Simulation summary

| Formula | Symmetry | Case | observed | Method | Result |
|---|---|---|---|---|---|
| Cr$_3$Ni$_{12}$Zn | P4/mmm, tetragonal | - | - | DFT-r2SCAN | compression modulus 194 GPa |
| Ba$_4$ZrN$_4$ | P-1, triclinic | neutral N monovacancy | - | DFT-r2SCAN | vacancy-induced change in total magnetic moment 1 μB |
| defect chalcopyrite ZnAl$_2$Se$_4$ | - | - | density = 4.37 g/cm³ (direct experimental density, not x-ray) | DFT-r2SCAN | ρ$_{calc}$ 4.28 g/cm^3; energy relative to competing phases -30 meV/atom; cohesive energy E$_c$ 3.68 eV/atom |
| Sc3Hf3N5 | Cm | - | - | DFT-r2SCAN | magnetic moment 0.00 μB per atom |